| crystal | space group | system | method | remark | tensile Cauchy stress σ at a strain of 45% [GPa] | tensile Cauchy stress σ at a strain of 47.5% [GPa] | tensile Cauchy stress σ at a strain of 50% [GPa] | tensile Cauchy stress σ at a strain of 52.5% [GPa] | tensile Cauchy stress σ at a strain of 55% [GPa] | tensile Cauchy stress σ at a strain of 57.5% [GPa] |
|---|---|---|---|---|---|---|---|---|---|---|
| cubic CoSi₂ | Fm3̄m | fluorite structure, [100] tension superimposed on a constant hydrostatic tension of 2 GPa, other stress components relaxed, stress and strain relative to the hydrostatic state | GGA-PBEsol | past the first instability in r2SCAN | 38.0 | 38.6 | 38.9 | 39.0 | 39.1 | 39.1 |